Compound; Space group; System; Theory; Remark; Result
SnIn4Sb; #123; -; HSE06; -; D(E) averaged from about 0.2 eV below to about 0.2 eV above EF 0.483 states/eV per atom
RhCoMnHf; #216; -; HSE06; -; K0 155 GPa
CaInICl2; Cmc21; -; r²SCAN; -; atomic volume 32.8 Å³/atom
Al4CuRh3; #123; -; PBEsol; -; "stiffness matrix element C33 266.2 GPa; stiffness matrix element C44 117.1 GPa; ν_VRH 0.276; aggregate compressional wave velocity VP 6.475 km s⁻¹; aggregate shear-wave velocity VS 3.603 km s⁻¹; θD^el 507.0 K"
SnSeTe; #164; -1.5% biaxial strain in the (0001) plane; rVV10; -; "a 4.183 Å; length of lattice vector c 11.53 Å; density ρ 6.183 g/cm3; average nearest-neighbor distance ⟨dNN⟩ 2.964 Å; minimum first-shell distance around Se 2.895 Å; distance from selenium to the furthest atom in its first coordination sphere 3.359 Å"
ZnCdSeTe; #24; at 2 GPa; CHGNet 0.3.0+D3(BJ) (machine-learned potential); doubtful: it relaxed to a cell whose proportions differ from the given one's by over 8%; atomic volume 27.0 Å³/atom
Al4CuPtZr2; #38; -; HSE06; -; D(E) averaged from about 0.2 eV below to about 0.2 eV above EF 0.359 states/eV per atom
ordered Ge0.125Si0.875; #146; -; r²SCAN; without LO-TO splitting; maximum zone-center phonon frequency (no LO-TO splitting) 449 cm^-1